Calculated properties

At the r2SCAN molecular dynamics level, one impact of a neutral 50 eV Xe atom on fluorinated monoclinic HfO₂(1̄11) surface with 18.3 F atoms per nm² (target at 0 K, bombarded at normal incidence, line of incidence 1.14 Å from F (1.0 Å above the surface) and 1.30 Å from Hf (0.5 Å deep), depth zero at the highest host atom, negative on the vacuum side) (remark: one trajectory, not a mean) shows a potential energy gained by the system at time 1.3 fs of -0.02 eV, a potential energy gained by the system at time 8.9 fs of 0.07 eV, a potential energy gained by the system at time 16.5 fs of 0.97 eV, a potential energy gained by the system at time 24.3 fs of 4.39 eV, a potential energy gained by the system at time 32.6 fs of 7.51 eV and a potential energy gained by the system at time 41.6 fs of 16.57 eV.